Calculated properties

According to r2SCAN+D3(BJ), TaHf2S4Se2 in P3m1, #156 has a density of states within about 0.2 eV of the Fermi level of 0.343 states/eV per atom.
At the HSE12 level, CaCoNiPb2 in P42/mmc shows a density of states within about 0.2 eV of the Fermi level of 0.375 states/eV per atom, a spin polarisation near the Fermi level of -0.50 % and a largest spin moment on one atom of 1.979 μB.
At the optPBE-vdW level, MgZrPd2 in P6_3/mmc, #194 shows a density of states within about 0.2 eV of the Fermi level of 0.661 states/eV per atom, a shear modulus (Hill average) of 36.82 GPa, a Young's modulus (Hill average) of 100.1 GPa, an elastic constant C11 of 169.6 GPa, an elastic constant C12 of 88.11 GPa and an elastic constant C13 of 89.54 GPa.
At the PBEsol level, In4AlN3As2 in Cm, #8 (on the lattice of In4AlN3P2) shows a density of states within about 0.2 eV of the Fermi level of 0.071 states/eV per atom.
According to r2SCAN, L12 Pt3Ag in Pm-3m, #221 (+2.25% uniaxial strain along [111], other dimensions held) has a density of states within about 0.2 eV of the Fermi level of 0.913 states/eV per atom, a mean Fermi velocity of 4.167 10⁵ m/s and a uniaxial stress, positive in tension of 6.655 GPa.
At the M06-SX level, Au3CuInBi in P3m1, #156 shows a density of states within about 0.2 eV of the Fermi level of 0.288 states/eV per atom.
At the LDA level, Ge2SiC in R-3m, #166 (at 1 GPa) shows a density of states within about 0.2 eV of the Fermi level of 0.201 states/eV per atom.
At the LDA level, Ti4N5 in I4/m, #87 (+5.4% shear strain between [110] and [001]) shows a density of states within about 0.2 eV of the Fermi level of 0.239 states/eV per atom.
According to PBEsol, ZrNi4Sb in F-43m has a density of states within about 0.2 eV of the Fermi level of 0.632 states/eV per atom, a spin polarisation near the Fermi level of -31.80 % and a largest spin moment on one atom of 0.255 μB.
According to MVS, Ru2Ni3Al3Si2 in Amm2, #38 (+3% biaxial strain in the (001) plane, other dimensions held) has a density of states within about 0.2 eV of the Fermi level of 0.322 states/eV per atom.
At the vdW-DF2 level, Cu3PO4 (copper(I) phosphate) in P-43m, #215 shows a density of states within about 0.2 eV of the Fermi level of 0.257 states/eV per atom.
At the r2SCAN level, Cu2SnP2 in P-3m1 shows a density of states within about 0.2 eV of the Fermi level of 0.419 states/eV per atom.